DFT results

[DFT-PBE] (10-10) dhcp cobalt surface, 6.5 Å thick layer: specific surface energy = 2.3 J/m²; vs experimental value: Co (Fm-3m): mean surface energy 2.282 J/m² (high temperature, near melting point)
[PET-MAD-S 1.6 (machine-learned potential)] (0001) yttrium(III) oxide surface (#167), 5.1 Å thick layer: specific surface energy = 1.6 J/m²; vs experimental value: Y2O3 (cubic, Ia-3): mean surface energy 1.66 J/m² (surface enthalpy)